Within PET-MAD-S 1.6+D3(BJ) (machine-learned potential), Fr₄ZnSb₂ in R3̄m is found to have a mean atomic volume of 53.3 Å³ per atom.